DFT results

| Compound | Space group | Functional | DOS at the Fermi level (SOC included) [per eV per atom] |
|---|---|---|---|
| tetragonal RhAu5Zn8 | #82 | r2SCAN meta-GGA | 0.32 |